{"compound": "SiF* dissociation to F* and Si* on NiSi(111) with mixed Ni/Si termination", "method": "harmonic transition-state theory on r2SCAN+rVV10//rev-vdW-DF2", "remark": "the same calculation in rev-vdW-DF2 missed its lab check on barriers; the surface itself rearranges; only an estimate, as no saddle converged", "base-10 logarithm of the forward reaction rate constant in s⁻¹ at 200 °C": 4.0, "base-10 logarithm of the forward reaction rate constant in s⁻¹ at 300 °C": 5.5, "base-10 logarithm of the forward reaction rate constant in s⁻¹ at 400 °C": 6.5, "lg(k_rev/s⁻¹) at 300 °C, site-normalised, unit coverages": 1.4}
{"compound": "diffusion of the Ni self-interstitial in bulk NiAl", "method": "DFT-r2SCAN", "remark": "this method missed its lab check", "migration energy [eV]": 0.22}
{"compound": "reaction H2O* + O* → 2 OH* on Mo/Si-terminated tetragonal MoSi2(110)", "method": "harmonic transition-state theory on r2SCAN+rVV10//rev-vdW-DF2", "remark": "the same calculation in rev-vdW-DF2 missed its lab check on barriers", "lg(k_rev/s⁻¹) at 300 °C, site-normalised, unit coverages": 11.5}
{"compound": "gas-phase reaction Ir(iPr-amd)(CO)2 → Ir(CO)2 + iPr-amd", "system": "iPr-amd: N,N'-diisopropylacetamidinato", "method": "a collision-limit estimate on ωB97M(2)//PBE0-D3(BJ)", "remark": "not checked against measurements; spin-orbit coupling is treated only roughly", "log10 of an upper bound on the high-pressure rate constant in s⁻¹ at 200 °C": -31.0, "log10 of an upper bound on the high-pressure rate constant in s⁻¹ at 300 °C": -22.2, "log10 of an upper bound on the high-pressure rate constant in s⁻¹ at 400 °C": -15.9}
{"compound": "free-standing (110) slab of polar orthorhombic (Pca21) Hf0.5Zr0.5O2 with 8 cation layers", "system": "4 H2O adsorbed for every 37 Å² of each face, alternately stacked Hf and Zr planes, polar direction parallel to c", "method": "r2SCAN+rVV10", "remark": "not checked against measurements", "E_form from bulk monoclinic P21/c and free molecular H2O at 0 K [meV per cation]": -156.8, "relative energy of the parent bulk polymorph, referenced to bulk monoclinic P21/c [meV per cation]": 39.3}
{"compound": "polar orthorhombic (Pca21) Hf0.5Zr0.5O2 with Al on 12.5% of the cation sites and F on 6.25% of the anion sites", "system": "stress-free, one quasi-random Hf14Zr14Al4O60F4 cell", "method": "r2SCAN+rVV10", "remark": "a more distorted form of the stress-free polar phase is lower", "effective coordination number of aluminum": 5.4, "average bond length of Al [Å]": 1.906, "effective coordination number of hafnium": 6.4, "average bond length of Hf [Å]": 2.114, "effective coordination number of zirconium": 6.4, "average bond length of Zr [Å]": 2.131}
{"compound": "CH2NC* + O* → CHNC* + OH* on Ru(0001)", "method": "optB88-vdW//rev-vdW-DF2", "remark": "the same calculation in rev-vdW-DF2 missed its lab check", "activation barrier with respect to the separately adsorbed reactants [eV]": 1.74}
{"compound": "reactant complex of the gas-phase ligand exchange Ru(MeCp)2 + AlH3 → RuH(MeCp) + AlH2(MeCp)", "system": "in the singlet electronic state", "method": "ωB97X-D3(BJ)", "Ru-C internuclear distance for the bond broken in going from reactants to products [Å]": 2.15, "Mayer bond order for the ruthenium–carbon bond that undergoes cleavage in the reaction": 2.31, "Al-H internuclear distance for the bond broken in going from reactants to products [Å]": 1.59, "Mayer bond order for the aluminum–hydrogen bond that undergoes cleavage in the reaction": 0.95, "ruthenium–hydrogen distance for the bond that the reaction forms [Å]": 4.66, "ruthenium-hydrogen bond order from Mayer analysis for the bond that the reaction forms": 0.00}
{"compound": "bcc W(110) / 7 atomic planes of N-terminated rock-salt TiN(111) / bcc Mo(110) junction", "system": "layers bottom-up, 10:9:10 surface cells, max. strain 1.1%, close-packed directions parallel", "method": "DFT-r2SCAN", "remark": "an idealized interface", "interplanar separation across the lower W/TiN interface [Å]": 1.26, "smallest tungsten-nitrogen distance between the lower W and the TiN [Å]": 2.08, "smallest tungsten-titanium distance between the lower W and the TiN [Å]": 2.93}
{"compound": "bond scission of adsorbed N2H4 that gives NH2NH* and H* on molybdenum (111)", "method": "RPBE//rev-vdW-DF2", "energy barrier for the surface reaction from the adsorbed initial state [eV]": 0.57, "apparent activation barrier, referenced to the gas-phase reactant [eV]": -0.12}
{"compound": "aqueous-phase ligand substitution step [Co(H2O)6]²⁺ + CH5N ⇄ [Co(CH5N)(H2O)5]²⁺ + H2O", "system": "ligand, in any protonation state: methylamine", "method": "PBE0-D3(BJ)/SMD//B3LYP-D4 with no outer waters", "remark": "the same calculation in ωB97M-V/SMD missed its lab check; the method's mean absolute error on like measurements is 8.8 log units", "log10 K_assoc at T = 25 °C": 4.1}
{"compound": "OSiO adsorbed on Si-terminated IrSi(011) (axes b < a < c)", "method": "RPBE//rev-vdW-DF2", "remark": "the same calculation in rev-vdW-DF2 missed its lab check", "ΔE_form with H2O, SiH4 and H2 gases as the energy reference [eV]": -2.04}
{"compound": "the gas-phase dissociation BCl2(OSiH3) → BCl(OSiH3) + Cl", "method": "B2GP-PLYP-D3(BJ)//ωB97X-D3(BJ)", "remark": "not checked against measurements", "BDE at 0 K [eV]": 5.05}
{"compound": "amorphous ZrF4 (a-ZrF4)", "system": "reaction Zr(hfac)2* + 2 F* → Zr vacancy + ZrF2(hfac)2(g) at a top Zr atom (originally bonded to 6 F), 1.39 nm^2 surface supercell", "method": "ωB97M-V//r2SCAN+rVV10", "remark": "not checked against measurements; crowded by its periodic images; one site of one small amorphous model", "E_des of the etch product [eV]": 3.44}
{"compound": "bare C54-TiSi2(001) vs. a-HfO2 (6.7 OH/nm²)", "system": "initial uptake of tetrakis(dimethylamido)hafnium after the inhibitor acetylacetone (enol) (100 Pa; a full layer wherever it stays), precursor partial pressure 10 Pa", "method": "transition-state theory on rev-vdW-DF2//r2SCAN+rVV10 (no better than guessing on published processes)", "remark": "this method missed its lab check on sticking probabilities; first steps on ideal surfaces, not a film's selectivity; one patch of a glass that a learned potential made; the limits are for a further step that takes 1 s or no time; the slab has a lower form; this approach missed its lab check on selectivity; uptake on HfO2 may be too low", "lower bound on log10 of the TiSi2(001):HfO2 uptake-rate ratio at 150 °C": -8.4, "lower bound on log10 of the TiSi2(001):HfO2 uptake-rate ratio at 250 °C": -6.9, "upper limit of lg(R_TiSi2(001)/R_HfO2) at T = 150 °C": -2.2, "upper limit of lg(R_TiSi2(001)/R_HfO2) at T = 250 °C": 0.8}
{"compound": "c-In2O3", "system": "point defect N(O), neutral charge state with 1 unpaired electron", "method": "DFT-PBEsol", "d(N–In) for the 4th nearest In atom [Å]": 2.34, "bond-stretching force constant k between N and its 4th closest In atom [eV/Å²]": 0.7}
{"compound": "TiI4 adsorbed on α-cristobalite SiO2(101) with a mixed termination of 2.4 trimethylsiloxy and 2.4 OH nm⁻²", "system": "adsorbed without dissociation, 0.61/nm²", "method": "RPBE-D3//r2SCAN+rVV10", "remark": "not checked against measurements; distant slab atoms move, so it may depend on the cell's size; one of several forms of this termination", "electronic adsorption energy ΔE_ads, exothermic negative [eV]": -0.56}
{"compound": "the sixth intermediate in the aqueous cleavage of the Si-N bond of Si(NH2)3-NHSiH3 (a cluster model of silicon nitride) by acid hydrolysis with H3O⁺", "system": "3 further explicit waters, etchant at 1 mol/L, associative path; at this point: adduct", "method": "ωB97M-V/SMD//B3LYP-D4", "Si-N WBO (bond to leaving group)": 0.40, "IAO-derived charge of the silicon center [e]": 1.73, "q_IAO(leaving N) [e]": -0.92}
{"compound": "gaseous CH3CH2CH2CHOH", "method": "ωB97M-V//ωB97X-D3(BJ)", "remark": "not checked against measurements", "ionization energy (adiabatic) [eV]": 6.37}
{"compound": "Br⁻ formation from gaseous GaClBr2 by electron-induced ion-pair dissociation, leaving GaClBr⁺", "method": "ωB97M-V//ωB97X-D3(BJ)", "remark": "not checked against measurements", "thermochemical threshold at 0 K [eV]": 8.16}
{"compound": "4H-SiC", "system": "point defect Be(C), quasi-cubic (k) C site, total magnetic moment 2 μB for q = +2 and 3 μB for q = +1, metastable configuration for q = +2", "method": "HISS", "remark": "it has rearranged away from the named sites; one charge is never the lowest (negative U); one vibration describes it poorly; such barriers missed their lab check, and real ones can be far lower", "classical thermal barrier for hole capture from the 1D configuration-coordinate model, starting charge state +1 [eV]": 0.02, "ΔEb for h⁺ capture (Marcus), initial charge state +1 [eV]": 0.01}
{"compound": "Rh(hfac)(CO)2* → Rh(CO)2* + hfac* on the Rh(111) surface", "system": "hfac: hexafluoroacetylacetonate", "method": "optB88-vdW//rev-vdW-DF2", "remark": "the same calculation in rev-vdW-DF2 missed its lab check", "energy barrier for the surface reaction from the adsorbed initial state [eV]": 0.90, "apparent activation barrier, referenced to the gas-phase reactant [eV]": -2.52}
{"compound": "initially clean wurtzite ZnO(10-10) surface after adsorption of 3.0 HBr molecules per nm²", "system": "1.34 nm^2 surface supercell", "method": "r2SCAN+rVV10", "remark": "from a provisional projection", "⟨ICOHP⟩ of Br–Zn bonds, added Br bound to 2 Zn [eV]": -1.53, "mean ICOBI per Br–Zn bond, added Br with 2 Zn neighbours": 0.27}
{"compound": "amorphous Al2O3 with 7.2 OH per nm²", "system": "surface Al atom (bonded to 4 O, and to Si of the adsorbate; 1.6 Å below the adsorbate-free surface's top heavy atom) beside reacted SiCl2 (turned into Cl2HOSi (with OH from the slab, on Al)), coverage 0.90 per nm²", "method": "r2SCAN ΔSCF on r2SCAN+rVV10 geometries", "remark": "its lab check passed, but had no case like this; one small patch, and a learned potential made the glass; the surface is metastable, as it has a lower form; its calibration, in a metal, may not carry over; other products may be lower", "Al 2p3/2 core-level binding energy (CLBE, from the surface's pre-adsorption vacuum level, aligned to one measured peak) [eV]": 78.94}
{"compound": "cleavage of hydrogen from surface-bound CH3O, with HCHO and H both staying adsorbed, on RuAl(100) terminated by aluminum", "method": "optB88-vdW//rev-vdW-DF2", "remark": "the same calculation in rev-vdW-DF2 missed its lab check; a structure isn't fully relaxed", "energy barrier for the surface reaction from the adsorbed initial state [eV]": 1.42}
{"compound": "bond scission in Al(C2H5)3* to give Al(C2H5)2* and C2H5* on Al-terminated θ-CuAl2(001) with a pre-existing acac adlayer of 1.1 ligands per nm²", "system": "1.83 nm² cell, acac: acetylacetonate", "method": "harmonic transition-state theory on r2SCAN+rVV10//rev-vdW-DF2", "remark": "the same calculation in rev-vdW-DF2 missed its lab check on clean surfaces' barriers; may be too fast, as any rise to the separated fragments isn't counted", "log10 of the probability of reaction per impinging gas molecule at 300 °C, provided the layer does not block it": 0.0}
{"compound": "gaseous ReMe3", "system": "name: trimethylrhenium", "method": "ωB97M-V without VV10//ωB97X-D3(BJ)", "dipole moment [D]": 0.22}
{"compound": "H at the Ir/β-Si3N4 coincidence phase boundary, (111) plane of Ir against (0001) plane of β-Si3N4", "system": "1.60 nm² of interface per solute atom, surface cell ratio 25:3, relative rotation 30°, residual Si3N4 strain 3.2% / 3.2%", "method": "RPBE", "remark": "not checked against measurements; an idealized interface, with no sites tried inside the Si3N4", "E_seg,min (from a bulk Ir interstitial site, negative if bound) [eV]": -1.39}
{"compound": "β-Si3N4(0001) with 6.0 NH2 and 6.0 NH per nm²", "system": "band of the Si-N stretch of NH2 bonded to Hf and Si (mixed with the motion of the slab's own bonds; 4 modes per cell) at the reacting site after the step N-H* + Hf(OMe)4 → N-Hf(OMe)3* + MeOH, 1.5 nm² cell", "method": "rev-vdW-DF2", "remark": "such values missed their lab check in r2SCAN+rVV10; the product may have lower forms", "intensity-weighted mean harmonic frequency [cm^-1]": 798}
{"compound": "polar orthorhombic (Pca21) HfO2", "system": "(001) film at +1% biaxial strain, uniform polarization reversal through the tetragonal structure", "method": "RPA@r2SCAN on r2SCAN+rVV10 geometries", "remark": "not checked against measurements", "transition-state energy for polarization switching, relative to the initial polar state [meV per formula unit]": 90.0}
{"compound": "solid Zn(acac)2(py)", "system": "crystal of discrete molecules packed in P21/c, 4 f.u. in the primitive cell", "method": "PBE0-D4//rev-vdW-DF2", "remark": "the same calculation in rev-vdW-DF2 missed its lab check on differences between like compounds", "electronic sublimation energy (no vibrational corrections) [kJ mol⁻¹]": 143.1, "ΔH_subl at 298 K (est., static energy less 2RT) [kJ mol⁻¹]": 138.2, "D4 vdW part of the vibrationless sublimation energy [kJ mol⁻¹]": 144.5}
{"compound": "interstitial H2 in amorphous In-Ga-O (In:Ga = 1:2)", "system": "average over sites adjacent to voids", "method": "HSE06 + transition-state theory with r2SCAN prefactors", "remark": "a learned potential made the glass; not checked against measurements", "log10 of the lowest-barrier hop's rate per second, charge 0, H2 moving to another site, at 100 °C": -1.7, "log10 of the lowest-barrier hop's rate per second, charge 0, H2 moving to another site, at 250 °C": 2.3, "log10 of the lowest-barrier hop's rate per second, charge 0, H2 moving to another site, at 400 °C": 4.5}